First-principles data

crystal; symmetry; case; method; remark; result
cubic chromium mononitride(110); -; 7.2 Å thick; PBEsol; "not the ground state; doubtful"; "N(E) within ~0.2 eV of E_F 0.935 states/eV per atom; spin polarization around the Fermi energy 28.31 %; largest single-site spin moment (m_max) 2.099 μB"
Ta2NbN3(010); Ima2; 13.4 Å thick; LDA; -; N(E) within ~0.2 eV of E_F 0.369 states/eV per atom
Ru2CoCu; Pmmm; (110) surface, 4.2 Å film; PW91; doubtful; N(E) within ~0.2 eV of E_F 1.330 states/eV per atom
epsilon-dititanium nitride(100); -; 7.4 Å thick; PBEsol; -; N(E) within ~0.2 eV of E_F 1.222 states/eV per atom
HfNbO4; Pmmn; (100) surface, 3.6 Å film; r2SCAN+SOC; -; N(E) within ~0.2 eV of E_F 0.189 states/eV per atom
1T-tantalum(IV) sulfide; -; -; PBE; -; "N(E) within ~0.2 eV of E_F 0.466 states/eV per atom; avg. Fermi velocity v_F 5.592 10⁵ m/s"
CaNiGeH(100); P4/nmm; 7.9 Å thick; PBEsol; -; N(E) within ~0.2 eV of E_F 0.200 states/eV per atom
Ni2Cu3(100); C2/m; 7.2 Å thick; LDA; doubtful; N(E) within ~0.2 eV of E_F 1.017 states/eV per atom
Ni2Ge (dinickel germanide); P6_3/mmc; (11-20) facet, 7.9 Å thick; LDA; -; N(E) within ~0.2 eV of E_F 0.670 states/eV per atom
delta-TiH2; Fm-3m; -; optB88-vdW; -; "N(E) within ~0.2 eV of E_F 0.596 states/eV per atom; avg. Fermi velocity v_F 1.878 10⁵ m/s"
B2 cobalt monoaluminide(110); Pm-3m; 10.0 Å thick; PBEsol; -; N(E) within ~0.2 eV of E_F 0.593 states/eV per atom
B1 tantalum monocarbide(001); -; 4.4 Å thick; PBEsol; -; N(E) within ~0.2 eV of E_F 0.365 states/eV per atom
InBi (indium monobismuthide); P4/nmm; -; WC; -; "N(E) within ~0.2 eV of E_F 0.295 states/eV per atom; avg. Fermi velocity v_F 6.425 10⁵ m/s"
CoAl4(001); I4/m; 3.8 Å thick; LDA; doubtful; N(E) within ~0.2 eV of E_F 0.652 states/eV per atom
AuCuSn2; -; (10-10) slab, t ≈ 8 Å, outermost Sn atoms replaced with Sb; PW91; -; N(E) within ~0.2 eV of E_F 0.390 states/eV per atom
NiZnInSb; P3m1; (11-20) surface, 8.5 Å film; PBE; -; N(E) within ~0.2 eV of E_F 0.632 states/eV per atom
RhMnS4; P21/c; (010) surface, 5.5 Å film; vdW-DF-C09; doubtful; N(E) within ~0.2 eV of E_F 0.508 states/eV per atom
ordered TiCl1.5Br1.5; Cm; -; optB88-vdW; doubtful; "N(E) within ~0.2 eV of E_F 0.443 states/eV per atom; spin polarization around the Fermi energy 99.82 %"
Ti3Ta3Ru4Cu2(10-10); P-3m1; 7.6 Å thick; r2SCAN; -; N(E) within ~0.2 eV of E_F 0.772 states/eV per atom
Sr2CuO2I2; I4/mmm; 2D slab, number of layers: 1; LDA; doubtful; N(E) within ~0.2 eV of E_F 0.147 states/eV per atom
ordered Hf0.5Ti0.5N(10-10); P-3m1; 5.3 Å thick; r2SCAN; -; N(E) within ~0.2 eV of E_F 0.298 states/eV per atom
Ir2ZnSi2(0001); P-3m1; 11.0 Å thick; WC; -; N(E) within ~0.2 eV of E_F 0.303 states/eV per atom
V2MnFe(110); P4/mmm; 6.0 Å thick; r2SCAN; doubtful; "N(E) within ~0.2 eV of E_F 0.689 states/eV per atom; spin polarization around the Fermi energy -20.91 %; largest single-site spin moment (m_max) 3.389 μB"
Sc2Ta2GaAs(110); F222; 11.4 Å thick; PW91; -; N(E) within ~0.2 eV of E_F 0.616 states/eV per atom
Ta2Se; P4/nmm; (100) surface, 5.0 Å film; r2SCAN; -; N(E) within ~0.2 eV of E_F 0.550 states/eV per atom
Pb3SiC2; P3m1; -; SCAN; -; N(E) within ~0.2 eV of E_F 0.289 states/eV per atom
K2RhF6 (potassium hexafluororhodate(IV)); P-3m1; (10-10) facet, 14.8 Å thick; PBEsol; -; "N(E) within ~0.2 eV of E_F 0.804 states/eV per atom; spin polarization around the Fermi energy -97.87 %; largest single-site spin moment (m_max) 0.535 μB"
RuCuAl4(101); P4/mmm; 6.7 Å thick; PBEsol; doubtful; N(E) within ~0.2 eV of E_F 0.540 states/eV per atom
VIrO4; Cmmm; (100) surface, 6.3 Å film; RPBE; -; N(E) within ~0.2 eV of E_F 0.819 states/eV per atom
CsYAg8(010); C2/m; 9.4 Å thick; LDA; -; N(E) within ~0.2 eV of E_F 0.467 states/eV per atom
W3Ag2(010); Fmmm; 4.4 Å thick; AM05; -; N(E) within ~0.2 eV of E_F 0.607 states/eV per atom
Nb; Im-3m; (001) surface, 8.2 Å film; WC; doubtful; N(E) within ~0.2 eV of E_F 0.896 states/eV per atom